DFT results

We ran r2SCAN meta-GGA on NaEuW2O6 (Imm2, No. 44) and found that its ρ is 8.78 g cm⁻³, its decomposition energy ΔEd (compound minus competing phases) is 101 meV/atom, its energy of cohesion is 6.06 eV per atom and its electronic DOS g(EF) is 0.28 per eV per atom. When diholmium trisulfide (Pnma, No. 62) is calculated with DFT (PBE), the bulk modulus B0 is 80 GPa. We ran r²SCAN+rVV10 on Sr4Zn2Sn3N8 (P-3m1, No. 164) and found that its constant-volume dP/dT at 300 K calculated with the r2SCAN functional is 4.03 MPa/K. We ran r2SCAN meta-GGA on Ba2Pt10Ag2Hg5 (C2, No. 5) and found that its modulus of elasticity in shear is 41 GPa and its Young modulus is 111 GPa.